First-principles data

PdZn3 in Pm-3m; OFR2; volume per atom: 13.7 Å^3/atom
V4Co5Pd in Cm; PET-OMat-S (machine-learned potential); VRH shear modulus G: 61.64 GPa; VRH Young's modulus: 167.4 GPa; Γ-point frequency of the computational cell's topmost phonon branch: 298.2 cm⁻¹; ΔE_mix vs. Cmcm V2Co3 and Cmcm V2Pd3: 35.48 meV per atom; isotropic Poisson ratio (VRH): 0.358; polycrystalline P-wave velocity: 5.774 km s⁻¹
FePdNi4 in C2/m, (110) surface, 9.6 Å film; HSE06 (remark: doubtful: it includes the strain energy of another functional's geometry); specific surface energy: 1.76 J m⁻²
Mg3CdHgSeTe4 in Cm; PBEsol; formation energy: -0.63 eV per atom
hafnium disilicide in C2/c, Sb(Si) defect (next to 4 Hf and 4 Si), on 1 of 20 sublattice sites; PBEsol; energy of substitution: 1.19 eV
CaPtAs in I41md, Si substituting for As (site 1 of 3), 8.33% Si; r2SCAN; density of states within about 0.4 eV of the Fermi energy: 0.377 states/eV per atom
Pt5Au in P4/mmm; r2SCAN; cell length a: 2.810 Å; c lattice constant: 11.89 Å
YGaF6 in Fm-3m, (001)-oriented surface, t_film = 16.2 Å; PBEsol; specific surface energy: 0.65 J m⁻²